Formula; Case; Theory; Remark; Quadrupole coupling C_Q of ¹¹⁵In [MHz]; Field-gradient asymmetry η
amorphous InGaZnO4 of low density (5.53 g/cm³); "In atom (bonded to 5 O; 3.77 Å from the defect) at interstitial H (charge -1; as a hydroxyl; nearest metals Ga at 2.4 Å, In at 2.6 Å, In at 2.8 Å, Ga at 2.8 Å and In at 2.8 Å)"; r2SCAN meta-GGA; "such values missed their lab check, which had only other elements; a learned potential made the glass; the structure isn't a minimum in HSE06; metals trap two of the electrons, and in HSE06 such forms are almost never as stable as charge +1; includes a lasting rearrangement of the glass"; -296; 0.85